First-principles data

Crystal, Space group, System, Method, Remark, Result
Cs₃LaY₂S₆, No. 12, -, r2SCAN+rVV10, -, vibrational Helmholtz energy A_vib at 50 K 28 meV atom⁻¹; vibrational Helmholtz energy A_vib at 100 K 22 meV atom⁻¹; vibrational Helmholtz energy A_vib at 200 K 0.0 meV atom⁻¹; vibrational Helmholtz energy A_vib at 298 K -33 meV atom⁻¹; vibrational Helmholtz energy A_vib at 600 K -179 meV atom⁻¹; vibrational Helmholtz energy A_vib at 1000 K -431 meV atom⁻¹
scheelite-type neodymium arsenate, -, holes, DFT-HSE06, -, highest power factor normalised by the relaxation time at 300 K 20 ×10¹⁰ W/(m K² s); highest power factor normalised by the relaxation time at 600 K 31 ×10¹⁰ W/(m K² s); highest power factor normalised by the relaxation time at 900 K 35 ×10¹⁰ W/(m K² s)
ordered MgSe₀.₇₅S₀.₂₅, No. 160, electrons, HSE06 + SOC, -, thermopower at 300 K for a doping level of 1e+18 cm⁻³ -303 μV K⁻¹; thermopower at 300 K for a doping level of 1e+19 cm⁻³ -127 μV K⁻¹; thermopower at 300 K for a doping level of 1e+20 cm⁻³ -34 μV K⁻¹
B1 magnesium selenide, -, holes, HSE06 + SOC, -, thermopower at 600 K for a doping level of 1e+18 cm⁻³ 661 μV K⁻¹; thermopower at 600 K for a doping level of 1e+19 cm⁻³ 464 μV K⁻¹; thermopower at 600 K for a doping level of 1e+20 cm⁻³ 272 μV K⁻¹; thermopower at 600 K for a doping level of 1e+21 cm⁻³ 118 μV K⁻¹
Sr2CaWO6, I4/m, electrons, HSE06 + SOC, -, thermopower at 300 K for a doping level of 1e+18 cm⁻³ -595 μV K⁻¹; thermopower at 300 K for a doping level of 1e+19 cm⁻³ -398 μV K⁻¹; thermopower at 300 K for a doping level of 1e+20 cm⁻³ -210 μV K⁻¹; thermopower at 300 K for a doping level of 1e+21 cm⁻³ -78 μV K⁻¹
Sr₃Mn₂O₆, No. 139, at 600 K, r2SCAN+U, -, third-order force as a percentage of the second-order force for classical thermal displacements 21; percent 4-phonon contribution to τ⁻¹ of heat-carrying phonons 13; tunnelling contribution as a percentage of thermal conductivity 17
Pt₅GaP, No. 123, -, r2SCAN + SOC, "The undoped crystal's own electrons and holes change the coefficient by 10 μV/K or more up to 10²⁰ per cm³ at 300 K, up to 10²¹ at 600 K and up to 10²¹ at 900 K, and the second set's often at heavier doping and lower temperature too. Those values, of which some even have their sign reversed, hang on the overlap, and on giving electrons and holes the same relaxation time. r2SCAN can close a real gap. HSE06 gives these bands no gap", a-axis electrical conductivity per relaxation time σ/τ of the undoped material at 300 K 130 ×10¹⁸ per Ω m s; a-axis electrical conductivity per relaxation time σ/τ of the undoped material at 600 K 140 ×10¹⁸ per Ω m s; a-axis electrical conductivity per relaxation time σ/τ of the undoped material at 900 K 140 ×10¹⁸ per Ω m s; undoped electrical conductivity over relaxation time along the c axis at 300 K 200 ×10¹⁸ per Ω m s; undoped electrical conductivity over relaxation time along the c axis at 600 K 200 ×10¹⁸ per Ω m s; undoped electrical conductivity over relaxation time along the c axis at 900 K 200 ×10¹⁸ per Ω m s
BaSrMn₂O₅, No. 123, -, r2SCAN+U, -, high-frequency edge of the phonon DOS 697 cm⁻¹; highest zone-centre LO frequency 654 cm⁻¹; mean vibrational frequency 303 cm⁻¹; first-moment Debye temperature 581 K; largest gap in the phonon spectrum 0 cm⁻¹; zero-point vibrational energy (ZPVE) 56.3 meV atom⁻¹
Co2O(PO4), C2/c, at 300 K, r2SCAN+U, -, lattice thermal conductivity κL 6.5 W/(m K); κL (isotopically pure) 6.5 W/(m K); lattice thermal conductivity at a grain size of 100 nm 4.8 W/(m K); lattice thermal diffusivity (D_lat) 2.4 mm²/s; constant-volume heat capacity 2.66 MJ/(m³ K); heat-capacity-weighted relative anharmonic linewidth (% of phonon frequency) 2.0
CdInSbSe, No. 160, at 600 K, r2SCAN+rVV10, -, lattice thermal conductivity along the a axis 2.5 W/(m K); b-axis lattice thermal conductivity 2.5 W/(m K); lattice thermal conductivity along the c axis 2.4 W/(m K)
MnAl₂TeO₈, No. 65, -, r2SCAN+U, -, formation enthalpy -2.28 eV/atom
O'-form phosphorus pentoxide, -, -, r2SCAN and r2SCAN+rVV10, -, "ωLO,max 1415 cm⁻¹"
CaMgIn2, Fm-3m, at 300 K, DFT-r2SCAN, "metallic, and in good metals electrons carry most of the heat; the lattice part leaves out scattering by electrons, so may be too high", lattice thermal conductivity κL 1.4 W/(m K); κL (isotopically pure) 1.4 W/(m K); lattice thermal conductivity at a grain size of 100 nm 1.2 W/(m K); lattice thermal diffusivity (D_lat) 0.89 mm²/s; constant-volume heat capacity 1.59 MJ/(m³ K); heat-capacity-weighted relative anharmonic linewidth (% of phonon frequency) 3.7
MgSO₄·H₂O, No. 15, -, DFT-r2SCAN, -, high-frequency edge of the phonon DOS 3393 cm⁻¹; highest zone-centre LO frequency 3391 cm⁻¹; mean vibrational frequency 775 cm⁻¹; first-moment Debye temperature 1487 K; largest gap in the phonon spectrum 1683 cm⁻¹; zero-point vibrational energy (ZPVE) 144.2 meV atom⁻¹
SrRu₂P₂, No. 139, -, DFT-r2SCAN, -, phonon energy at which the cumulative resistivity at 77 K reaches 50% of its total 12 meV
ZnBeSi₂N₄, No. 82, at 300 K, DFT-r2SCAN, -, lattice thermal conductivity κL 53 W/(m K); κL (isotopically pure) 58 W/(m K); lattice thermal conductivity at a grain size of 100 nm 19 W/(m K); lattice thermal diffusivity (D_lat) 21 mm²/s; constant-volume heat capacity 2.57 MJ/(m³ K); heat-capacity-weighted relative anharmonic linewidth (% of phonon frequency) 0.35